1. zinc-blende ZnS(110), with one H2S for each top Zn, a third of them split into SH and H, surface S atom (bonded to 2 H; donating 2 H bonds to S; 1.9 Å above the adsorbate-free surface's top heavy atom) beside reacted EtSH (bonded to the surface, from which H2S came loose), coverage 0.82 per nm²: r²SCAN+rVV10 (remark: the surface is metastable, as it has a lower form; other products may be lower) bond length d(S-H) 1.35 Å, H-to-acceptor separation in the shortest hydrogen bond donated to sulfur 2.56 Å
2. clean NiSi(010) surface (indexed in Pnma with b as the shortest axis), S atom (bonded to H and C, and to Ni of the surface) of intact adsorbed BuSH, coverage 0.89 per nm²: r²SCAN+rVV10 (remark: the thin slab distorts; the surface is metastable, as it has a lower form; at best metastable, as a reacted form is lower) bond length d(S-H) 1.35 Å, bond length d(S-C) 1.83 Å, bond length between adsorbate S and surface Ni 2.25 Å, height above the topmost non-hydrogen atom of the adsorbate-free surface 2.5 Å